Computed values

stannite CdCu2SiTe4 in No. 121, zirconium dopant on a copper site (Zr_{Cu}), 1-in-8 replacement
functional: r²SCAN
remark: doubtful: the moment doesn't fit the electron count, so bands are partly filled on this k-mesh
net spin moment of the cell: 1.37 μB
largest spin moment on one atom: 0.787 μB